Calculated properties

Task: estimate the DFT (r2SCAN) result for Ca1 Ir3 Pt1 Y1 in #160.
Answer: net magnetization 0.0 Bohr magnetons per atom

Task: estimate the DFT (r2SCAN) result for H2 Mg1 N7 Ni2 O1 Sc7 in #47.
Answer: calculated electronic band gap 0.0 eV